First-principles data

With r2SCAN+rVV10, we obtain for ZrCl4 adsorbed on Si0.5Ge0.5(100)-(2×1), with one Cl on each dimer atom (coverage 0.82 per nm², intact) (remark: one random arrangement of the alloy) a shortest bond length between an Zr atom of the adsorbate and an Cl atom of the surface of 3.45 Å and a largest Zr-Cl bond length change upon adsorption of 0.013 Å.